First-principles data

Compound, Case, Functional, Remark, Result
pristine Au(111), "ordered monolayer of the sulfonic acid C6H6O3S (R-SO3H → RSO3* + ½ H2, R = phenyl)", BEEF-vdW on rev-vdW-DF2 geometries, "not checked against measurements; without the herringbone reconstruction; a small difference, which magnifies errors", differential reaction energy per molecule from 3.43 to 3.92 molecules/nm² (negative = favorable) -0.5 eV; differential reaction energy per molecule from 3.92 to 4.58 molecules/nm² (negative = favorable) -0.4 eV
pristine Cu(100), "ordered monolayer of the phosphonic acid C2H7O3P (R-PO(OH)2 → RPO3H* + ½ H2, R = ethyl)", rev-vdW-DF2, "not checked against measurements; a small difference, which magnifies errors", differential reaction energy per molecule from 3.94 to 4.51 molecules/nm² (negative = favorable) -2.3 eV